Calculated properties

At the r2SCAN level, a neutral Si vacancy in α-Si<sub>3</sub>Ta<sub>5</sub> (Wyck. 8h, x/a = 0.37, y/b = 0.87, z/c = 0, Si-rich chemical potentials) shows an energy of formation of 2.30 eV. According to r2SCAN+rVV10 with HSE06 band edges, Ge-site As in GeSe<sub>2</sub> [Fdd2, No. 43] (Wyck. 16b, frac. coords. 0.12 0.14 -0.02) has an unpaired electron number in the q = +1 state of 0.00, an unpaired electron number in the q = 0 state of 1 and an unpaired electron number in the q = -1 state of 0.00. At the r2SCAN level, dilute Se-site N in SeZr<sub>3</sub> [Pnma, No. 62] shows a ΔH<sub>sol</sub> at saturation of 2.52 eV and a change in volume on solute incorporation of -6.5 Å³ per solute atom. According to r2SCAN+rVV10 with HSE06 band edges, Te-site As in Cs<sub>2</sub>Te<sub>3</sub> [Cmc2<sub>1</sub>, No. 36] (on the 4a site, fractional coordinates 0, 0.28, 0.65) has a charge-state transition level (1+/0) referenced to the VBM of 0.16 eV, a charge-state transition level (1+/0) under the CBM of 1.00 eV, a charge-state transition level (0/1−) referenced to the VBM of 1.13 eV and a charge-state transition level (0/1−) under the CBM of 0.03 eV. According to r2SCAN+rVV10 with HSE06 band edges, O-site N in cubic antiperovskite IK<sub>3</sub>O has an unpaired electron number in the q = +1 state of 2 and an unpaired electron number in the q = 0 state of 1. According to r2SCAN, the (100) surface of SrMg3Si3 [Cmcm] (ending in SrMg3Si3 over SrMg3Si3) has an outward displacement of the outermost Sr atoms relative to the slab centre of -0.07 Å. According to r2SCAN, a small electron polaron in O<sub>6</sub>SnTi<sub>2</sub> [P-31m, No. 162] (remark: no self-trapped carrier was found) has a polaron self-trapping energy of 0.00 eV. According to HSE06, Sc-site Mg in B-type O<sub>3</sub>Sc<sub>2</sub> [C2/m, No. 12] (atomic position 4i: 0.47, 0, 0.18) has a charge-state transition level (1+/1−) referenced to the VBM of 0.75 eV and a charge-state transition level (1+/1−) under the CBM of 4.48 eV. According to r2SCAN, a random substitutional alloy of Mn<sub>0.75</sub>V<sub>0.25</sub>B<sub>2</sub> [P6/mmm, No. 191] has an average nearest-neighbor distance d(V–B) of 2.30 Å and an average nearest-neighbor distance d(Mn–B) of 2.30 Å. According to HSE06, Si-site B neighboring a N vacancy in beta-N<sub>4</sub>Si<sub>3</sub> [P6<sub>3</sub>/m, No. 176] (remark: B_Si–v_N(-2) has rearranged away from the named sites) has a μ<sub>spin</sub>(q = -2) of 0 μ_B. According to r2SCAN, a neutral Ba vacancy in BaLa<sub>2</sub>S<sub>5</sub>Zn [I4/mcm, No. 140] (μ_Ba at the Ba-rich limit) has an energy of formation of 7.48 eV. At the HSE06 level, S-site As in BaS<sub>3</sub> [P-42<sub>1</sub>m, No. 113] (Wyckoff 2c, x = 0, y = 0.5, z = 0.21) shows a charge-state transition level (1+/0) referenced to the VBM of 0.41 eV, a charge-state transition level (1+/0) under the CBM of 2.07 eV, a charge-state transition level (0/1−) referenced to the VBM of 1.27 eV and a charge-state transition level (0/1−) under the CBM of 1.20 eV. According to r2SCAN with HSE06 band edges, O-site N in B<sub>2</sub>K<sub>2</sub>O<sub>6</sub>Zr [R-3m, No. 166] has a full width at half maximum of the emission band at 300 K for electron capture at charge 0 of 0.80 eV. According to r2SCAN, the (10-10) surface plane of Au<sub>2</sub>Ba<sub>3</sub> [R-3, No. 148] (top layer Ba<sub>2</sub>Au, then Au) has an isotropic surface stress f (tensile positive) of 0.3 N/m. At the r2SCAN+rVV10 with HSE06 band edges level, a S vacancy in Bi<sub>2</sub>SSe<sub>2</sub> [Pnma, No. 62] shows a charge-state transition level (2+/0) referenced to the VBM of 1.18 eV, a charge-state transition level (2+/0) under the CBM of 0.36 eV, a charge-state transition level (0/2−) referenced to the VBM of 1.23 eV and a charge-state transition level (0/2−) under the CBM of 0.31 eV. At the r2SCAN level, the (20-1) surface of La2O(CN2)2 [C2/c] (ending in La over N, from the bulk band edges) shows an ionisation energy of 4.76 eV. At the r2SCAN with HSE06 band edges level, S-site N in Cu<sub>2</sub>GeHgS<sub>3</sub>Se [Cm, No. 8] (2a site (0.89, 0, 0.75), most favorable growth conditions for the defect) shows a formation energy (charge 0, Fermi level at VBM) of 3.18 eV and a formation energy (charge -1, Fermi level at VBM) of 3.23 eV. At the DD-RSH-CAM level, Li on Hg's site in HgCdO2 [C2/m] (remark: The perfect crystal gains by a distortion that a defect or a carrier set off in another calculation, so it is probably unstable at 0 K, and these numbers are for the undistorted form) shows a zero-phonon transition energy for electron capture by the q = 0 defect of 0.96 eV, a Franck–Condon relaxation energy on electron trapping by the 0 charge state of 1.08 eV, an average vibrational quantum for electron capture by a centre of charge 0 of 35 meV, a lower-bound estimate of the Huang–Rhys parameter S for electron trapping in charge state 0 of 31.0 and a configuration-coordinate crossing-point barrier for electron capture by the 0 charge state of 0.00 eV. According to HSE06, a random alloy of IrAs0.75Sb2.25 [Im-3] has a separation between the VBM and the conduction-band edge close to wave vector (0.23, 0.21, 0) of 0.73 eV and an E<sub>c</sub>(P) − E<sub>VBM</sub> of 0.81 eV. According to r2SCAN with HSE06 band edges, S vacancy in Li4P2S6 [P-3m1] (site 6i at 0.44 0.56 0.75) (remark: further charges may be stable) has an unpaired electron number in the q = +2 state of 0.00, an unpaired electron number in the q = +1 state of 1 and an unpaired electron number in the q = 0 state of 0.00. At the r2SCAN level, the (0001) surface of Sr2NBr [R-3m] (ending in half a plane of Br over Sr) shows a γ<sub>surf</sub> of 0.53 J m-2. According to r2SCAN, the (001) surface of Ba2P2TeO9 [P-1] (ending in Te over O, from the bulk band edges) has an ionisation energy of 6.22 eV. At the HSE06 level, Te-site I in Ga<sub>2</sub>Te<sub>3</sub> [Cc, No. 9] (on the 4a site, fractional coordinates 0.13, 0.42, 0.36) (remark: further charges may be stable) shows a charge-state transition level (1+/1−) referenced to the VBM of 1.15 eV and a charge-state transition level (1+/1−) under the CBM of 0.20 eV. At the r2SCAN+rVV10 with HSE06 band edges level, Se-site N in Se<sub>3</sub>Y<sub>2</sub> [Fddd, No. 70] (site multiplicity 32, Wyckoff letter h, frac. coords 0.12 0.37 0.21) (remark: further charges may be stable) shows a charge-state transition level (0/1−) referenced to the VBM of 0.05 eV and a charge-state transition level (0/1−) under the CBM of 2.03 eV. According to r2SCAN+rVV10 with HSE06 band edges, Ba-site K in AuBaLaSe<sub>2</sub>Te [Cmcm, No. 63] has a charge-state transition level (0/1−) referenced to the VBM of 0.03 eV and a charge-state transition level (0/1−) under the CBM of 1.74 eV. According to r2SCAN, interstitial Na (Na<sub>i</sub>) diffusion in cuprite Cu<sub>2</sub>O (singly positive) (remark: this method missed its lab check) has a migration energy barrier for 3D percolation of 0.13 eV. At the DD-RSH-CAM level, a Ca-on-W antisite in Ca<sub>3</sub>O<sub>6</sub>W [R-3, No. 148] (Wyck. 3b, frac. coords. 0 0 0.5) shows a charge-state transition level (0/3−) referenced to the VBM of 3.59 eV, a charge-state transition level (0/3−) under the CBM of 2.86 eV, a charge-state transition level (3−/4−) referenced to the VBM of 4.26 eV and a charge-state transition level (3−/4−) under the CBM of 2.19 eV. At the HSE06 level, Hf-site Si neighboring Hf-site Sr in HfO<sub>4</sub>Zr [Pc, No. 7] (ordered alloy structure) (remark: the host may rearrange around Si_Hf–Sr_Hf(0)) shows a μ<sub>spin</sub>(q = 0) of 0 μ_B. At the r2SCAN level, the (101) surface plane of F<sub>9</sub>PdPt<sub>2</sub> [C2, No. 5] (top layer PtF<sub>2</sub>, then F) shows an outward displacement of the outermost Pt atoms relative to the slab centre of -0.75 Å. According to r2SCAN, Ca in dilute solid solution in BaGe<sub>2</sub>Mg<sub>2</sub> [I4/mmm, No. 139] (remark: it replaces Ba; with a chemical potential of -1.46 eV for the replaced atom) has a heat of solution ΔH<sub>sol</sub> from the pure element of -0.86 eV. At the HSE06 level, an O vacancy in sapphire (Al<sub>2</sub>O<sub>3</sub>) (remark: further charges may be stable) shows a 0–0 transition energy for hole capture starting from charge state 0 of 4.06 eV, a lattice relaxation energy for hole capture by the 0 charge state of 1.61 eV, an avg. phonon energy (h⁺ capture at q = 0) of 72 meV, a S (Huang–Rhys, lower bound) for h⁺ capture at q = 0 of 22.3, a classical activation barrier to radiationless hole capture at a centre of charge 0 of 0.93 eV and a luminescence band maximum for radiative capture of a hole by the defect with charge 0 of 2.45 eV. According to HSE06, the (10-11) surface of 9R-BaMnO3 [R-3m] (ending in Ba over O, from the bulk band edges) has an electron affinity χ of 2.26 eV.